DFT results

At the DFT-PBEsol level, the hexagonal NiWP₂(101̄0) surface [#194] (14.4 Å film) shows a calculated Eg of 0.00 eV.
According to DFT-HSE06, the orthorhombic Ta₅Co(010) surface [#65] (19.9 Å film) has a calculated Eg of 0.00 eV.
At the HSE06+D3 level, monoclinic TaNb₂Se₆H₃ [#8] shows a calculated Eg of 2.13 eV.
According to DFT-PBEsol, the tetragonal WSi(100) surface [#129] (11.0 Å film) has a calculated Eg of 0.00 eV.